Simulation summary

cesium gold nitride (Cs3Au2N3) (#12) / r²SCAN / ρ_calc 5.78 g/cm^3 / decomposition energy ΔEd (compound minus competing phases) 12 meV per atom / atomization energy per atom 3.17 eV atom⁻¹
magnesium manganese telluride (MgMnTe2) (#115) / r2SCAN+rVV10 / largest local moment 4.36 μ_B / μ_0M_s 0.00 T / energy of the lowest non-ferromagnetic order relative to the ferromagnetic state -59 meV per magnetic atom
Zr2N2S (P-3m1) / r²SCAN / ΔHf -1.98 eV atom⁻¹
rubidium vanadium tungsten chloride (RbVWCl6) (#8) / r2SCAN+U+rVV10 / ΔHf -1.49 eV atom⁻¹
Li2ZrSiO5 (P4/nmm) / r2SCAN+D4 / average volume per atom 10.9 Å³/atom
KAgFeSe2 (I-4m2) / r²SCAN / average volume per atom 24.6 Å³/atom
K7LiSi8 (Pa-3) / HSE06 / calculated smallest direct band-gap energy Eg,dir 2.35 eV
Mn-Pt-Sn compound Mn5PtSn2 (#123) / PBE / net magnetic moment μ 0.00 μB per atom
spinel CdGa2O4 (#227) / r2SCAN+rVV10 / net magnetic moment μ 0.00 μB per atom
hafnium iron phosphide (HfFe2P2) (#62) / r²SCAN / net magnetic moment μ 0.00 μB per atom
sodium platinum selenide (NaPt2Se3) (#166) / r²SCAN / ρ_calc 7.78 g/cm^3 / decomposition energy ΔEd (compound minus competing phases) 10 meV per atom / atomization energy per atom 4.01 eV atom⁻¹
Mn3Co3B2C (P-6) / r²SCAN / ΔHf -0.23 eV atom⁻¹
NbSCl3 (#2) / r2SCAN+rVV10 / net magnetic moment μ 0.00 μB per atom
K2Mn4As3F (#119), transition: Curie / r2SCAN+rVV10 fit to orders, Monte Carlo / TC (energy-mapping method) 375 K
lithium niobium nitride (LiNbN2) (#194) / r²SCAN / average volume per atom 10.6 Å³/atom
thallium aluminum fluoride (TlAl2F7) (#51) / HSE06 / calculated bandgap 5.31 eV